| formula | symmetry | method | result |
|---|---|---|---|
| Nb9WO25 | P4/n | r2SCAN+U | minimum tungsten–oxygen bond distance d_min 1.78 angstrom; minimum niobium–oxygen bond distance d_min 1.81 angstrom |
| Y₃CuIn₃Ge₂ | P6̄2m, #189 | DFT (r2SCAN) | minimum copper–indium bond distance d_min 2.76 angstrom; minimum indium–germanium bond distance d_min 2.85 angstrom; minimum yttrium–copper bond distance d_min 2.96 angstrom |
| Cs₃Pd₂Br₇ | I4/mmm, #139 | r2SCAN+rVV10 | minimum palladium–bromine bond distance d_min 2.62 angstrom; minimum cesium–bromine bond distance d_min 3.60 angstrom |
| AgNb2O6 | P21/c | DFT (r2SCAN) | minimum niobium–oxygen bond distance d_min 1.86 angstrom; minimum silver–oxygen bond distance d_min 2.16 angstrom |
| Ag₃IrCl₈ | C222, #21 | r2SCAN+rVV10 | minimum iridium–chlorine bond distance d_min 2.33 angstrom; minimum silver–chlorine bond distance d_min 2.46 angstrom |
| Hg2TcI8 | C2/m | r2SCAN+rVV10 | minimum mercury–iodine bond distance d_min 2.70 angstrom; minimum technetium–iodine bond distance d_min 2.73 angstrom |
| CoRhF₆ | C2, #5 | r2SCAN+U | minimum rhodium–fluorine bond distance d_min 1.91 angstrom; minimum cobalt–fluorine bond distance d_min 2.01 angstrom |
| thallium(I) oxide | R3̄m, #166 | r2SCAN+rVV10 | minimum thallium–oxygen bond distance d_min 2.52 angstrom |
| Y₂RhIrSi₂ | Pmc2₁, #26 | DFT (r2SCAN) | minimum rhodium–silicon bond distance d_min 2.44 angstrom; minimum iridium–silicon bond distance d_min 2.47 angstrom; minimum yttrium–silicon bond distance d_min 2.94 angstrom |
| LaY₄Se₅ | C2/m, #12 | DFT (r2SCAN) | minimum yttrium–selenium bond distance d_min 2.86 angstrom; minimum lanthanum–selenium bond distance d_min 3.02 angstrom |
| LaYW₂C₃ | Cm, #8 | DFT (r2SCAN) | minimum tungsten–carbon bond distance d_min 2.04 angstrom; minimum yttrium–carbon bond distance d_min 2.45 angstrom; minimum lanthanum–carbon bond distance d_min 2.59 angstrom |
| NpOF4 | I4/m | r2SCAN+rVV10 | minimum neptunium–fluorine bond distance d_min 2.00 angstrom; minimum neptunium–oxygen bond distance d_min 2.03 angstrom |
| Sr₈Au₂Sn | C2/m, #12 | DFT (r2SCAN) | minimum strontium–gold bond distance d_min 3.20 angstrom; minimum strontium–tin bond distance d_min 3.53 angstrom |
| TaNb₃Mn₈ | P1, #1 | DFT (r2SCAN) | dNN(Mn–Mn) 2.40 angstrom; minimum niobium–manganese bond distance d_min 2.81 angstrom; minimum tantalum–manganese bond distance d_min 2.82 angstrom |
| YZrCu₆ | Pmm2, #25 | DFT (r2SCAN) | dNN(Cu–Cu) 2.46 angstrom; minimum zirconium–copper bond distance d_min 2.70 angstrom; minimum yttrium–copper bond distance d_min 2.85 angstrom |
| rock-salt ThN | Fm-3m | DFT (r2SCAN) | minimum thorium–nitrogen bond distance d_min 2.58 angstrom |